First-principles data

Crystal  Symmetry  Theory  Result
CoHf3S6  R-3, no. 148  r2SCAN meta-GGA  mean net atomic charge of Co from Bader analysis 0.74 e; mean net atomic charge of Hf from Bader analysis 2.11 e; mean net atomic charge of S from Bader analysis -1.18 e
As4Rh4Sc3  Immm, no. 71  r2SCAN meta-GGA  mean Sc Bader volume 11.0 Å3; mean Rh Bader volume 17.6 Å3; mean As Bader volume 19.3 Å3
HgVF6  R-3  r2SCAN meta-GGA  energy above the convex hull 2 meV/atom; atomisation energy per atom 3.86 eV per atom; density 5.43 g/cc; ΔE_f with SOC -2.549 eV per atom
CrMn5O12  C2/m, no. 12  r²SCAN+U+rVV10 shifted to the HSE06 gap  n_∞ 2.48; high-frequency dielectric constant 6.15; n(589 nm) 2.68; birefringence Δn at long wavelengths 0.514; birefringence value (Δn) at λ = 589 nm 0.588; direct absorption edge (α = 1 μm⁻¹) 2.32 eV